## ordered Ga0.4Al0.6N [C2/m, monoclinic]
HSEsol results
remark: doubtful
electron effective mass: 0.35 m_e

## PtSeTe [P-3m1, trigonal], neutral Te-on-Pt antisite (next to 3 Se and 3 Te), 36-atom cell
HSE06+D3(BJ) results
density of states within about 0.4 eV of the Fermi energy: 0.260 states/eV per atom

## GaIn2SeTe2 [I4mm, tetragonal]
PBEsol results
density of states within about 0.4 eV of the Fermi energy: 0.429 states/eV per atom

## wolframite-type O4ScTa [P2/c, monoclinic], H atom occupying an O lattice site (next to 2 Sc and 1 Ta), 1 in 16
r2SCAN+D3(BJ) results
remark: doubtful: differences from other cells or methods may come from unequal k-meshes, smearings or other settings
largest local magnetic moment (spin contribution): 0.367 μ_B

## C4Hf2NbW [C2/m, monoclinic]
MACE-MPA-0 (machine-learned potential) results
bulk modulus B: 327 GPa

## MoW2 [C2/m, monoclinic]
PBEsol results
density of states within about 0.4 eV of the Fermi energy: 0.522 states/eV per atom

## Ni4P2Y [P42/mnm, tetragonal]
r²SCAN results
calculated bandgap energy: 0.00 eV

## Ag2SrTe2 [P-3m1, trigonal], (11-20)-oriented surface, 6.9 Å film
HISS results
remark: doubtful: it includes the strain energy of another functional's geometry
surface energy γ: 0.41 J/m2

## ordered Ga0.8Al0.2As0.2Sb0.8 [Cm, monoclinic]
PBEsol results
θ_D^el: 272.4 K

## In3S2Se2 [C2/m, monoclinic], (110)-oriented surface, 11.1 Å film
PBEsol+D3(BJ) results
WF: 5.16 eV

## AsIrZr [P-62m, hexagonal], (10-10)-oriented surface, 11.4 Å film
HSE06 results
calculated bandgap energy: 0.00 eV

## C4Hf2SiZr [P3m1, trigonal], (11-20)-oriented surface, 3.5 Å film
HSE06 results
average distance from each atom to its closest neighbor: 1.977 Å
z_max − z_min of the slab's atomic positions: 1.955 Å
shortest interatomic contact: 1.797 Å